DFT results

## ZrNbSe4, antimony on the zirconium site in a sheet, 1/6 substitution
MACE-MPA-0 (machine-learned potential) results
substitution energy E_sub: 3.5 eV

## low-pressure magnesium boron nitride, chromium on the magnesium site (4-fold site), 1/18 substitution
r2SCAN meta-GGA results
substitution energy E_sub: 2.3 eV

## MgAlB4 (P6/mmm, No. 191), tin on the aluminum site, 1/4 substitution
HSE06 hybrid DFT results
remark: doubtful: it includes the strain energy of another functional's geometry
substitution energy E_sub: 3.8 eV

## ZrWN2 (P-6m2, No. 187), oxygen on the nitrogen site (next to 2 W and 3 Zr), 1/16 substitution
optB88-vdW results
remark: doubtful: it includes the strain energy of another functional's geometry
substitution energy E_sub: -1.1 eV

## CdZnO2 (P-4m2, No. 115), mercury on the zinc site, 1/8 substitution
DFT (PBEsol) results
substitution energy E_sub: 2.6 eV

## Hg2Zn4SeTe5 (P3m1, No. 156), gold on the zinc site (site 1 of 4), 1/12 substitution
r²SCAN+SOC results
substitution energy E_sub: 1.4 eV

## orthorhombic iron disilicide, nickel on the silicon site (site 2 of 2), 1/16 substitution
r2SCAN meta-GGA results
remark: doubtful: it includes the strain energy of another functional's geometry
substitution energy E_sub: 1.9 eV

## zirconium diselenide (ZrSe2) (P6_3/mmc, No. 194), phosphorus on the selenium site (site 2 of 2), 1/24 substitution
r²SCAN+D3(BJ)-ATM results
substitution energy E_sub: 1.6 eV

## palmierite-type strontium orthovanadate, aluminum on the vanadium site, 1/8 substitution
MS-B86bl results
remark: doubtful: it includes the strain energy of another functional's geometry
substitution energy E_sub: 4.5 eV

## AuAlS2 (Ibam, No. 72), mercury on the aluminum site, 1/8 substitution
r2SCAN meta-GGA results
remark: doubtful: it includes the strain energy of another functional's geometry
substitution energy E_sub: 3.4 eV

## In3Al3P5Sb (Pm, No. 6), gallium on the indium site (next to 4 P), 1/6 substitution
HSE06 hybrid DFT results
remark: doubtful: it includes the strain energy of another functional's geometry
substitution energy E_sub: -0.2 eV

## δ-Pd2Al3 (P-3m1, No. 164), tantalum on the aluminum site (6-fold site), 1/27 substitution
MS-PBEl results
remark: doubtful: it includes the strain energy of another functional's geometry
substitution energy E_sub: 2.6 eV

## V-phase Sc2AlSi2, germanium on the aluminum site, 1/6 substitution
r²SCAN+SOC results
substitution energy E_sub: 1.0 eV

## β-aluminum titanate (Cmcm, No. 63), nickel on the aluminum site, 1/12 substitution
BEEF-vdW results
remark: doubtful: it includes the strain energy of another functional's geometry
substitution energy E_sub: 6.5 eV

## sodium permanganate (NaMnO4) (P2_1/c, No. 14), iron on the manganese site, 1/4 substitution
HSE06 hybrid DFT results
substitution energy E_sub: 2.3 eV

## Fe2NiB2 (P4/mbm), Pt substituting for Ni, 1 in 8
DFT (PBEsol) results
substitution energy E_sub: 0.8 eV

## L12 TiPt3 (Pm-3m, No. 221), germanium on the platinum site, 1/24 substitution
BEEF-vdW results
remark: doubtful: it includes the strain energy of another functional's geometry
substitution energy E_sub: 1.9 eV

## V3Te (Pm-3n, No. 223), iodine on the tellurium site, 1/8 substitution
HSE06 hybrid DFT results
substitution energy E_sub: 2.4 eV

## W2TiMoTe8 (Pmm2, No. 25), bismuth on the titanium site, 1/4 substitution
PET-MAD-S 1.6 (machine-learned potential) results
remark: doubtful: it includes the strain energy of another functional's geometry
substitution energy E_sub: 3.4 eV

## Mo3VSeTe7 (P3m1, No. 156), arsenic on the tellurium site (site 6 of 7), 1/21 substitution
r²SCAN+rVV10 results
substitution energy E_sub: 0.8 eV

## L12 TiCo3, rhodium on the cobalt site, 1/24 substitution
SevenNet-0 (machine-learned potential) results
substitution energy E_sub: -0.4 eV

## SiO2 (Cmc21), H substituting for O (site 2 of 5), 1 in 16
TM results
remark: doubtful: it includes the strain energy of another functional's geometry
substitution energy E_sub: 6.6 eV

## HfVGa (Imma, No. 74), tungsten on the vanadium site, 1/12 substitution
WC results
remark: doubtful: it includes the strain energy of another functional's geometry
substitution energy E_sub: 0.2 eV

## WMoRuNi (Pmm2), Fe substituting for Mo, 1 in 8
HSE06 hybrid DFT results
substitution energy E_sub: 1.6 eV

## Ni3S4 (I41/amd), Cr substituting for Ni (4-fold site), 1 in 12
DFT (PBEsol) results
substitution energy E_sub: 0.0 eV

## Ca3HfZr2N6 (C2/m, No. 12), germanium on the nitrogen site (next to 3 Ca, 2 Hf and 1 Zr), 1/18 substitution
r²SCAN+D3(BJ)-ATM results
substitution energy E_sub: 6.4 eV

## Li2PbGeCl6 (R3, No. 146), sodium on the lithium site (site 1 of 2), 1/6 substitution
DFT (PBEsol) results
substitution energy E_sub: 0.2 eV

## Ta2WMoS8 (P3m1, No. 156), vanadium on the tantalum site (site 1 of 2), 1/6 substitution
rVV10 results
remark: doubtful: the cells may be in different spin or electronic states, so their differences needn't come from the stated change
substitution energy E_sub: 0.4 eV

## Ba5CrN5 (C2/m, No. 12), silicon on the nitrogen site (site 1 of 3), 1/20 substitution
r2SCAN meta-GGA results
substitution energy E_sub: 2.4 eV

## In4Al4P3As5 (Cm, No. 8), cadmium on the indium site (site 2 of 4), 1/8 substitution
r2SCAN meta-GGA results
substitution energy E_sub: 0.9 eV

## NaCl-type indium monotelluride, hafnium on the indium site, 1/16 substitution
r2SCAN meta-GGA results
substitution energy E_sub: -0.7 eV

## Hf2CoAl8 (P4/mmm), Ti substituting for Hf, 1 in 8
HSE06 hybrid DFT results
remark: doubtful: it includes the strain energy of another functional's geometry
substitution energy E_sub: 0.1 eV